DFT results

We ran DFT-r2SCAN on BiGaO$_{6}$Se (P-31c, #163) (at 300 K) and found that its upper cut-off frequency enclosing 50% of the integrated spectral thermal conductivity κ(ω) is 63 cm-1 and its upper cut-off frequency enclosing 90% of the integrated spectral thermal conductivity κ(ω) is 266 cm-1.
We ran DFT-r2SCAN on CaGe$_{2}$O$_{6}$Zn (C2/c, #15) (at 600 K) and found that its upper cut-off frequency enclosing 50% of the integrated spectral thermal conductivity κ(ω) is 57 cm-1 and its upper cut-off frequency enclosing 90% of the integrated spectral thermal conductivity κ(ω) is 182 cm-1.